Relaxed structures from a DFT study of MoCl4 adsorbed on Si-terminated Mo3Si(110) precovered with 14.8 H per nm²

They can include metastable forms and reference structures, such as a clean host or a free molecule. Learned potentials proposed many of the starting structures, and made any amorphous part.

A slab (Cl4H20Mo49Si24, net moment 0.9 μB), relaxed in rev-vdW-DF2 with the first 32 atoms held:
97
Lattice="11.9807 0 0 -3.9936 11.2955 0 0 0 22.5" pbc="T T F"
Si 5.99 0 6
Si 9.984 1.412 6
Si 1.997 2.824 6
Si 5.99 4.236 6
Si -1.997 5.648 6
Si 1.997 7.06 6
Si 5.99 8.472 6
Si -1.997 9.884 6
Mo 0.499 0.706 6.865
Mo 3.494 0.706 6.865
Mo -0.499 3.53 6.865
Mo 8.486 3.53 6.865
Mo 4.493 6.354 6.865
Mo 7.488 6.354 6.865
Mo 0.499 9.178 6.865
Mo 3.494 9.178 6.865
Mo 7.987 0.706 7.729
Mo 5.99 2.118 7.729
Mo 3.994 3.53 7.729
Mo 1.997 4.942 7.729
Mo 0 6.354 7.729
Mo -1.997 7.766 7.729
Mo 7.987 9.178 7.729
Mo 5.99 10.589 7.729
Mo 1.498 2.118 8.594
Mo 10.483 2.118 8.594
Mo 6.489 4.942 8.594
Mo 9.485 4.942 8.594
Mo 2.496 7.766 8.594
Mo 5.491 7.766 8.594
Mo -1.498 10.589 8.594
Mo 1.498 10.589 8.594
Si 11.976 0.003 9.397
Si 0.003 4.225 9.399
Si 7.998 7.08 9.406
Si 0.001 8.459 9.415
Si 3.987 9.887 9.401
Si 3.987 1.398 9.458
Si 7.978 2.821 9.47
Si 3.997 5.64 9.457
Mo 9.433 0.672 10.304
Mo 6.532 0.769 10.347
Mo 5.433 3.434 10.289
Mo 2.553 3.588 10.331
Mo 1.483 6.297 10.339
Mo -1.47 6.391 10.29
Mo -2.511 9.145 10.292
Mo 6.513 9.223 10.329
Mo 1.989 0.693 11.142
Mo -0.006 2.11 11.13
Mo 8.03 4.97 11.121
Mo 5.996 6.405 11.112
Mo 3.995 7.771 11.132
Mo 1.996 9.165 11.113
Mo 0 10.579 11.134
Mo 9.993 3.541 11.155
Mo 0.423 4.856 12.068
Mo 8.417 7.664 12.069
Mo -0.454 7.882 12.065
Mo 4.417 10.469 12.066
Mo 7.576 10.665 12.057
Mo 4.411 1.985 12.236
Mo 3.563 4.959 12.212
Mo 7.479 2.181 12.299
H 3.317 0.435 12.522
H 0.668 0.948 12.531
H -0.668 3.274 12.538
H 8.639 3.734 12.53
Si 5.993 4.251 12.498
H 7.324 6.153 12.542
H 4.624 6.58 12.512
H 3.316 8.929 12.533
H 0.662 9.397 12.524
Si 9.917 1.244 12.804
Si 1.994 2.902 12.806
Si 2.089 11.276 12.831
Si -1.915 5.849 12.874
Si 1.747 6.929 12.9
Si -2.088 9.699 12.873
Si 6.171 8.703 12.958
H 0.895 5.44 13.673
H 7.161 10.131 13.695
H 8.437 7.721 13.801
H -0.388 7.818 13.799
H 4.535 10.585 13.79
H 10.254 1.635 14.211
H 1.596 2.533 14.205
H 2.249 7.343 14.241
H 1.769 10.789 14.21
H 9.863 5.332 14.266
H 5.802 8.209 14.316
H -1.868 10.217 14.264
Mo 5.594 3.488 14.606
Cl 4.136 1.605 14.725
Cl 7.492 2.049 14.837
Cl 3.648 4.939 14.81
Cl 6.855 5.203 15.504

A slab (Cl4H20Mo49Si24), relaxed in rev-vdW-DF2 with the first 32 atoms held:
97
Lattice="11.9807 0 0 -3.9936 11.2955 0 0 0 22.5" pbc="T T F"
Si 5.99 0 6
Si 9.984 1.412 6
Si 1.997 2.824 6
Si 5.99 4.236 6
Si -1.997 5.648 6
Si 1.997 7.06 6
Si 5.99 8.472 6
Si -1.997 9.884 6
Mo 0.499 0.706 6.865
Mo 3.494 0.706 6.865
Mo -0.499 3.53 6.865
Mo 8.486 3.53 6.865
Mo 4.493 6.354 6.865
Mo 7.488 6.354 6.865
Mo 0.499 9.178 6.865
Mo 3.494 9.178 6.865
Mo 7.987 0.706 7.729
Mo 5.99 2.118 7.729
Mo 3.994 3.53 7.729
Mo 1.997 4.942 7.729
Mo 0 6.354 7.729
Mo -1.997 7.766 7.729
Mo 7.987 9.178 7.729
Mo 5.99 10.589 7.729
Mo 1.498 2.118 8.594
Mo 10.483 2.118 8.594
Mo 6.489 4.942 8.594
Mo 9.485 4.942 8.594
Mo 2.496 7.766 8.594
Mo 5.491 7.766 8.594
Mo -1.498 10.589 8.594
Mo 1.498 10.589 8.594
Si 3.98 1.41 9.4
Si 7.983 2.817 9.42
Si -0.008 4.22 9.417
Si 7.989 7.047 9.392
Si 0.006 8.455 9.446
Si 3.998 9.886 9.443
Si -3.987 11.288 9.431
Si 3.973 5.646 9.465
Mo 9.42 0.625 10.322
Mo 6.528 0.764 10.336
Mo 5.418 3.5 10.279
Mo 1.465 6.311 10.308
Mo -1.441 6.387 10.345
Mo -2.493 9.079 10.284
Mo 6.534 9.251 10.306
Mo 2.513 3.581 10.353
Mo -0.035 2.073 11.149
Mo 9.951 3.513 11.14
Mo 7.963 4.919 11.13
Mo 5.97 6.37 11.112
Mo 2.004 9.2 11.128
Mo 0.003 10.583 11.091
Mo 1.972 0.681 11.159
Mo 4.035 7.787 11.166
Mo 4.335 1.992 12.046
Mo 8.404 7.574 12.045
Mo 0.383 4.779 12.063
Mo 7.541 2.23 12.184
Mo 4.46 10.462 12.234
Mo 7.547 10.659 12.206
Mo 3.56 5.045 12.368
Mo -0.419 7.853 12.412
H 3.342 0.396 12.538
H 0.646 0.964 12.546
H -0.655 3.237 12.547
H 8.679 3.771 12.546
H 7.269 6.071 12.527
H 3.268 8.943 12.545
H 0.69 9.46 12.504
Si 1.906 6.896 12.641
Si 5.89 4.033 12.672
Si 6.094 8.483 12.748
Si -2.177 9.723 12.682
Si 5.985 0.218 12.832
Si 9.843 1.313 12.769
Si 2.079 2.983 12.931
Si -1.896 5.754 12.914
H 4.925 4.953 13.657
H 3.001 6.218 13.704
H 0.886 7.649 13.739
H -1.054 9.053 13.714
H 4.393 1.969 13.773
H 3.075 4.272 13.849
H 0.42 4.814 13.789
H 8.564 7.598 13.754
H 7.373 1.891 13.874
H -0.981 7.104 13.864
H 1.661 10.959 14.177
H 1.691 2.437 14.266
H 9.692 5.234 14.259
Mo 6.525 10.589 14.493
Cl 4.143 10.509 14.734
Cl 10.476 1.73 14.91
Cl 6.156 8.151 14.988
Cl -3.657 10.513 15.929

A slab (Cl4H20Mo49Si24, net moment 0.8 μB), relaxed in rev-vdW-DF2 with the first 32 atoms held:
97
Lattice="11.9807 0 0 -3.9936 11.2955 0 0 0 22.5" pbc="T T F"
Si 5.99 0 6
Si 9.984 1.412 6
Si 1.997 2.824 6
Si 5.99 4.236 6
Si -1.997 5.648 6
Si 1.997 7.06 6
Si 5.99 8.472 6
Si -1.997 9.884 6
Mo 0.499 0.706 6.865
Mo 3.494 0.706 6.865
Mo -0.499 3.53 6.865
Mo 8.486 3.53 6.865
Mo 4.493 6.354 6.865
Mo 7.488 6.354 6.865
Mo 0.499 9.178 6.865
Mo 3.494 9.178 6.865
Mo 7.987 0.706 7.729
Mo 5.99 2.118 7.729
Mo 3.994 3.53 7.729
Mo 1.997 4.942 7.729
Mo 0 6.354 7.729
Mo -1.997 7.766 7.729
Mo 7.987 9.178 7.729
Mo 5.99 10.589 7.729
Mo 1.498 2.118 8.594
Mo 10.483 2.118 8.594
Mo 6.489 4.942 8.594
Mo 9.485 4.942 8.594
Mo 2.496 7.766 8.594
Mo 5.491 7.766 8.594
Mo -1.498 10.589 8.594
Mo 1.498 10.589 8.594
Si 3.979 1.411 9.402
Si 7.983 2.816 9.424
Si -0.007 4.22 9.418
Si 7.989 7.049 9.392
Si 0.005 8.457 9.446
Si 3.997 9.887 9.44
Si -3.986 11.288 9.432
Si 3.974 5.644 9.463
Mo 9.421 0.626 10.32
Mo 6.528 0.766 10.334
Mo 5.419 3.499 10.28
Mo 1.465 6.312 10.306
Mo -1.44 6.389 10.344
Mo -2.495 9.082 10.286
Mo 6.535 9.254 10.305
Mo 2.513 3.58 10.354
Mo 9.953 3.517 11.14
Mo 7.964 4.923 11.129
Mo 5.968 6.371 11.112
Mo 2.003 9.198 11.128
Mo 0.005 10.584 11.093
Mo 1.973 0.682 11.162
Mo -0.036 2.071 11.151
Mo 4.032 7.784 11.162
Mo 8.4 7.577 12.048
Mo 4.338 1.991 12.051
Mo 0.384 4.782 12.063
Mo 7.547 2.238 12.19
Mo 4.453 10.463 12.222
Mo 7.54 10.663 12.218
Mo 3.561 5.048 12.368
Mo -0.42 7.856 12.412
H 3.34 0.395 12.541
H -0.646 3.243 12.548
H 8.681 3.78 12.548
H 7.268 6.07 12.526
H 3.269 8.937 12.546
H 0.689 9.461 12.507
H 0.648 0.965 12.55
Si 1.904 6.896 12.641
Si 5.889 4.032 12.673
Si 6.088 8.483 12.743
Si -2.18 9.725 12.682
Si 5.992 0.212 12.828
Si 9.847 1.327 12.762
Si 2.084 2.984 12.93
Si -1.895 5.755 12.912
H 4.928 4.958 13.657
H 3.004 6.223 13.704
H 0.885 7.653 13.739
H -1.054 9.057 13.714
H 4.387 1.983 13.778
H 3.075 4.276 13.849
H 0.422 4.816 13.79
H 8.569 7.603 13.756
H 7.43 1.964 13.893
H -0.979 7.106 13.865
H 1.681 10.956 14.18
H 1.693 2.438 14.264
H 9.691 5.234 14.257
Mo 6.563 10.575 14.526
Cl 4.182 10.523 14.726
Cl 10.506 1.715 14.915
Cl 6.149 8.137 14.99
Cl -3.615 10.473 15.947

A slab (Cl4H20Mo49Si24), relaxed in rev-vdW-DF2 with the first 32 atoms held:
97
Lattice="11.9807 0 0 -3.9936 11.2955 0 0 0 22.5" pbc="T T F"
Si 5.99 0 6
Si 9.984 1.412 6
Si 1.997 2.824 6
Si 5.99 4.236 6
Si -1.997 5.648 6
Si 1.997 7.06 6
Si 5.99 8.472 6
Si -1.997 9.884 6
Mo 0.499 0.706 6.865
Mo 3.494 0.706 6.865
Mo -0.499 3.53 6.865
Mo 8.486 3.53 6.865
Mo 4.493 6.354 6.865
Mo 7.488 6.354 6.865
Mo 0.499 9.178 6.865
Mo 3.494 9.178 6.865
Mo 7.987 0.706 7.729
Mo 5.99 2.118 7.729
Mo 3.994 3.53 7.729
Mo 1.997 4.942 7.729
Mo 0 6.354 7.729
Mo -1.997 7.766 7.729
Mo 7.987 9.178 7.729
Mo 5.99 10.589 7.729
Mo 1.498 2.118 8.594
Mo 10.483 2.118 8.594
Mo 6.489 4.942 8.594
Mo 9.485 4.942 8.594
Mo 2.496 7.766 8.594
Mo 5.491 7.766 8.594
Mo -1.498 10.589 8.594
Mo 1.498 10.589 8.594
Si 3.983 1.419 9.411
Si 7.999 2.835 9.441
Si -0.012 4.222 9.407
Si 3.986 5.642 9.444
Si 7.972 7.041 9.398
Si 0.007 8.453 9.441
Si 3.999 9.894 9.444
Si 7.978 11.278 9.455
Mo 6.538 0.807 10.268
Mo 5.428 3.48 10.3
Mo 1.449 6.308 10.312
Mo -1.452 6.389 10.347
Mo -2.499 9.068 10.254
Mo 9.443 0.625 10.351
Mo 2.523 3.578 10.355
Mo 6.518 9.237 10.367
Mo 1.975 0.684 11.143
Mo -0.012 2.095 11.143
Mo 9.967 3.523 11.142
Mo 7.979 4.937 11.116
Mo 5.984 6.36 11.137
Mo 4.016 7.776 11.136
Mo 2.001 9.203 11.115
Mo 0.006 10.59 11.083
Mo 4.367 1.942 12.12
Mo 0.361 4.768 12.066
Mo 8.375 7.611 12.073
Mo 7.509 2.271 12.219
Mo 3.534 5.025 12.301
Mo 4.428 10.428 12.264
Mo 7.541 10.664 12.314
Mo -0.416 7.857 12.425
H 3.254 0.39 12.548
H 0.664 0.979 12.521
H 8.639 3.81 12.541
H 7.314 6.071 12.549
H 4.671 6.6 12.515
H 3.284 8.842 12.533
H 0.706 9.423 12.524
Si 6.046 0.167 12.613
H -0.691 3.219 12.576
Si -2.127 9.709 12.581
Si 5.811 4.087 12.71
Si 1.881 6.872 12.657
Si 9.817 1.328 12.754
Si 2.07 2.968 12.922
Si -1.909 5.765 12.909
Si 6.137 8.527 12.955
H 2.934 6.124 13.721
H -1.064 9.073 13.702
H 4.185 1.979 13.84
H 3.247 4.271 13.832
H 0.424 4.833 13.79
H 0.87 7.644 13.757
H 8.509 7.706 13.786
H -0.995 7.108 13.87
H 7.879 2.082 14.076
H 7.158 2.523 14.073
H 1.687 2.46 14.272
H 9.665 5.248 14.251
Mo 5.937 10.872 14.402
Cl 3.609 10.261 14.703
Cl -3.689 10.909 14.799
Cl 5.741 7.67 14.899
Cl 9.688 0.863 16.337

A slab (Cl4H20Mo49Si24, net moment 0.7 μB), relaxed in rev-vdW-DF2 with the first 32 atoms held:
97
Lattice="11.9807 0 0 -3.9936 11.2955 0 0 0 22.5" pbc="T T F"
Si 5.99 0 6
Si 9.984 1.412 6
Si 1.997 2.824 6
Si 5.99 4.236 6
Si -1.997 5.648 6
Si 1.997 7.06 6
Si 5.99 8.472 6
Si -1.997 9.884 6
Mo 0.499 0.706 6.865
Mo 3.494 0.706 6.865
Mo -0.499 3.53 6.865
Mo 8.486 3.53 6.865
Mo 4.493 6.354 6.865
Mo 7.488 6.354 6.865
Mo 0.499 9.178 6.865
Mo 3.494 9.178 6.865
Mo 7.987 0.706 7.729
Mo 5.99 2.118 7.729
Mo 3.994 3.53 7.729
Mo 1.997 4.942 7.729
Mo 0 6.354 7.729
Mo -1.997 7.766 7.729
Mo 7.987 9.178 7.729
Mo 5.99 10.589 7.729
Mo 1.498 2.118 8.594
Mo 10.483 2.118 8.594
Mo 6.489 4.942 8.594
Mo 9.485 4.942 8.594
Mo 2.496 7.766 8.594
Mo 5.491 7.766 8.594
Mo -1.498 10.589 8.594
Mo 1.498 10.589 8.594
Si 3.994 5.639 9.448
Si 8.008 7.072 9.425
Si 0.005 8.473 9.403
Si 3.985 9.887 9.399
Si 7.985 11.294 9.393
Si 3.99 1.398 9.459
Si 7.968 2.816 9.464
Si 0.009 4.234 9.451
Mo 9.434 0.661 10.294
Mo 5.438 3.43 10.287
Mo 2.524 3.585 10.33
Mo 1.471 6.293 10.323
Mo -1.447 6.391 10.288
Mo -2.523 9.133 10.309
Mo 6.521 9.212 10.332
Mo 6.534 0.773 10.353
Mo 1.992 0.695 11.138
Mo -0.022 2.09 11.131
Mo 9.967 3.503 11.124
Mo 8.015 4.95 11.131
Mo 6 6.387 11.115
Mo 3.996 7.773 11.125
Mo 2 9.169 11.115
Mo 0.001 10.587 11.135
Mo 3.512 5.036 12.137
Mo 8.421 7.655 12.142
Mo -0.401 7.931 12.06
Mo 4.42 10.472 12.054
Mo 7.58 10.663 12.054
Mo 4.429 1.996 12.232
Mo 0.375 4.871 12.223
Mo 7.498 2.193 12.342
H 3.305 0.463 12.521
H 0.683 0.944 12.535
H -0.607 3.244 12.544
Si 5.92 4.244 12.528
H 4.643 6.606 12.497
H 3.334 8.932 12.523
H 0.705 9.46 12.536
H 8.681 3.711 12.569
H 7.255 6.174 12.557
Si -1.921 5.884 12.697
Si 9.93 1.243 12.797
Si 1.999 2.943 12.823
Si 2.089 11.278 12.824
Si 1.82 6.962 12.867
Si -2.072 9.704 12.878
Si 6.154 8.722 12.964
H -0.775 5.122 13.67
H 7.144 10.136 13.691
H -0.427 7.892 13.789
H 4.536 10.549 13.78
H 0.852 4.838 13.88
H 8.349 7.827 13.86
H 10.294 1.618 14.202
H 1.676 2.439 14.195
H 2.268 7.374 14.236
H 1.781 10.794 14.207
H 5.778 8.207 14.312
H -1.86 10.241 14.261
Mo 5.783 3.407 14.641
Cl 4.2 1.639 14.744
Cl 3.859 4.98 14.742
Cl 7.591 1.896 14.828
Cl 7.081 5.072 15.556

A slab (H20Mo48Si24), relaxed in rev-vdW-DF2 with the first 32 atoms held:
92
Lattice="11.9807 0 0 -3.9936 11.2955 0 0 0 22.5" pbc="T T F"
Si 5.99 0 6
Si 9.984 1.412 6
Si 1.997 2.824 6
Si 5.99 4.236 6
Si -1.997 5.648 6
Si 1.997 7.06 6
Si 5.99 8.472 6
Si -1.997 9.884 6
Mo 0.499 0.706 6.865
Mo 3.494 0.706 6.865
Mo -0.499 3.53 6.865
Mo 8.486 3.53 6.865
Mo 4.493 6.354 6.865
Mo 7.488 6.354 6.865
Mo 0.499 9.178 6.865
Mo 3.494 9.178 6.865
Mo 7.987 0.706 7.729
Mo 5.99 2.118 7.729
Mo 3.994 3.53 7.729
Mo 1.997 4.942 7.729
Mo 0 6.354 7.729
Mo -1.997 7.766 7.729
Mo 7.987 9.178 7.729
Mo 5.99 10.589 7.729
Mo 1.498 2.118 8.594
Mo 10.483 2.118 8.594
Mo 6.489 4.942 8.594
Mo 9.485 4.942 8.594
Mo 2.496 7.766 8.594
Mo 5.491 7.766 8.594
Mo -1.498 10.589 8.594
Mo 1.498 10.589 8.594
Si 3.989 1.403 9.421
Si 7.995 2.83 9.438
Si -0.002 4.233 9.397
Si 3.997 5.656 9.431
Si 7.994 7.068 9.438
Si 0.002 8.464 9.431
Si 3.999 9.887 9.417
Si 7.983 11.293 9.436
Mo 9.475 0.659 10.313
Mo 6.551 0.759 10.319
Mo 5.437 3.452 10.286
Mo 2.537 3.603 10.316
Mo 1.46 6.313 10.341
Mo -1.478 6.396 10.304
Mo -2.512 9.155 10.306
Mo 6.513 9.204 10.308
Mo 2.017 0.725 11.136
Mo 0.017 2.139 11.15
Mo 9.999 3.549 11.137
Mo 5.981 6.346 11.148
Mo 3.994 7.765 11.13
Mo 2.004 9.19 11.139
Mo 0.013 10.611 11.131
Mo 7.985 4.935 11.151
Mo 4.46 2.06 12.058
Mo 7.513 2.166 12.053
Mo 0.45 4.852 12.095
Mo 3.548 4.964 12.051
Mo 8.409 7.665 12.099
Mo -0.446 7.892 12.09
Mo 4.416 10.491 12.112
Mo 7.577 10.687 12.096
H 3.347 0.479 12.517
H 0.689 0.915 12.536
H -0.696 3.305 12.546
H 8.694 3.695 12.499
H 4.581 6.602 12.5
H 3.351 8.925 12.546
H 0.628 9.437 12.534
H 7.334 6.178 12.565
Si 5.901 4.09 12.687
Si 2.07 2.937 12.849
Si 6.122 0.102 12.874
Si 9.933 1.166 12.854
Si -1.926 5.862 12.87
Si 1.743 6.941 12.887
Si 6.14 8.656 12.9
Si -2.146 9.703 12.914
H 0.88 5.421 13.704
H 8.453 7.685 13.832
H -0.371 7.825 13.823
H 4.561 10.596 13.834
H 7.529 10.698 13.83
H 9.969 1.808 14.21
H 1.795 2.407 14.232
H 2.391 7.186 14.213
H 1.619 11.003 14.233
H 9.896 5.308 14.254
H 5.758 8.186 14.269
H -1.765 10.201 14.272
